First-principles data

Calculations on rhombohedral Ti8Ta6Al (space group R-3, no. 148) with SG4 yield a calculated band gap of 0.0 eV. With GGA-PBEsol, we obtain for a neutral Vac(Hf) center in hexagonal Hf3Ti2Pt3 (space group P63/mcm, no. 193) (32-atom supercell, referenced to the pure elements) a formation energy of 3.6 eV. With r²SCAN, we obtain for a Lu(In) center (site 1 of 3) in hexagonal Pt3In2 (space group P63/mmc, no. 194) (substituted fraction x = 1/16) a lattice constant a of 5.611 Å, a lattice constant c of 13.87 Å, a mean distance from the doped site to its 6 nearest neighbours of 2.766 Å and a change in volume per atom of 0.252 %. With r²SCAN, we obtain for cubic TiIrZn2 (space group F-43m, no. 216) a lattice constant a of 6.111 Å, a density of 10.79 g/cm³, a mean distance to the nearest neighbour of 2.646 Å and a shortest distance between two atoms of 2.646 Å.